DFT results

When MoSeTe [P-6m2] (+1.5% shear strain between [11-20] and [0001]) is calculated with rVV10, the mean distance to the nearest neighbour is 2.669 Å, the shortest distance from Mo to its first shell of neighbours is 2.596 Å and the longest distance from Mo to its first shell of neighbours is 2.745 Å.
When Mo2SSeTe2 [No. 156] (biaxially strained by +2% in the (0001) plane, cell otherwise fixed) is calculated with r2SCAN+rVV10, the mean distance to the nearest neighbour is 2.607 Å, the shortest distance from Se to its first shell of neighbours is 2.576 Å and the longest distance from Se to its first shell of neighbours is 2.576 Å.